{"compound": "NbVN", "space_group": "P4/nmm", "method": "DFT-r2SCAN", "elastic tensor component C44 [GPa]": 124.5, "Poisson's ratio (Hill)": 0.266, "longitudinal sound velocity vl (polycrystalline) [km s⁻¹]": 8.030, "shear sound speed (polycrystalline) [km s⁻¹]": 4.537, "elastic Debye temperature θD [K]": 662.9}